{"compound": "tetragonal lutetium gold telluride (LuAuTe2)", "space_group": "P-42_1m, no. 113", "method": "HSE06", "calculated smallest direct band-gap energy Eg,dir [eV]": 0.86}
{"compound": "tetragonal cesium rhodium hydride (Cs2RhH5)", "space_group": "P4/mmm, no. 123", "method": "HSE06", "calculated smallest direct band-gap energy Eg,dir [eV]": 1.96}
{"compound": "orthorhombic ZrGeTe4", "space_group": "Cmc2_1, no. 36", "method": "HSE06", "calculated smallest direct band-gap energy Eg,dir [eV]": 0.91}
{"compound": "AlO(OH)", "space_group": "Cmc21", "method": "r²SCAN+rVV10", "calculated smallest direct band-gap energy Eg,dir [eV]": 6.16}
{"compound": "monoclinic indium selenide (InSe)", "space_group": "C2/m, no. 12", "lab value": "InSe (rhombohedral, R3m): smallest direct gap = 1.35 eV", "method": "HSE06", "calculated smallest direct band-gap energy Eg,dir [eV]": 1.39}
{"compound": "Ba3(BO3)(PO4)", "space_group": "P63mc", "method": "HSE06", "calculated smallest direct band-gap energy Eg,dir [eV]": 5.00}
{"compound": "monoclinic NaSbO3", "space_group": "P2/m, no. 10", "lab value": "NaSbO3 (ilmenite, R-3): band gap = 3.6 eV", "method": "r²SCAN", "calculated smallest direct band-gap energy Eg,dir [eV]": 2.37}
{"compound": "orthorhombic lithium cadmium scandium oxide (LiCdScO3)", "space_group": "Imm2, no. 44", "method": "HSE06", "calculated smallest direct band-gap energy Eg,dir [eV]": 4.42, "crystal density [g/cm^3]": 5.14}
{"compound": "PbPtI6", "space_group": "C2/c", "method": "HSE06", "calculated smallest direct band-gap energy Eg,dir [eV]": 1.09}
{"compound": "monoclinic lithium rhodium fluoride (LiRhF4)", "space_group": "P2/c, no. 13", "method": "HSE06", "calculated smallest direct band-gap energy Eg,dir [eV]": 3.95}
{"compound": "cubic RhPSe", "space_group": "P2_13, no. 198", "method": "HSE06", "calculated smallest direct band-gap energy Eg,dir [eV]": 2.11}
{"compound": "Ba3AsI3", "space_group": "Pm-3m", "method": "HSE06", "calculated smallest direct band-gap energy Eg,dir [eV]": 1.36}